DFT results

Formula, Symmetry, Theory, Calculated Eg (direct) [eV]
Hg₂Nb₂O₇, "C2/c, #15", DFT (r2SCAN), 2.76